Calculated properties

Task: estimate the transition-state theory on r²SCAN+rVV10 (no better than guessing on published processes) result for the initial uptake of Co(CO)3(NO) with no inhibitor on bare Co(0001) versus amorphous SiO2 with 4.1 OH per nm² (precursor at 10 Pa) (remark: this method missed its lab check on sticking probabilities; first steps on ideal surfaces, not a film's selectivity; one patch of a glass that a learned potential made; the slab has a lower form; this approach missed its lab check on selectivity; uptake on Co(0001) may be too high).
Answer: log10 of the ratio of the uptake rate on Co(0001) to that on SiO₂ at 150 °C 14.7, log10 of the ratio of the uptake rate on Co(0001) to that on SiO₂ at 250 °C 12.6 and log10 of the ratio of the uptake rate on Co(0001) to that on SiO₂ at 350 °C 11.0